Computed values

Crystal & Space group & Theory & Calculated VBM–CBM gap [eV] \\
\hline
CsBrF6 & R-3 & DFT-r2SCAN & 4.3 \\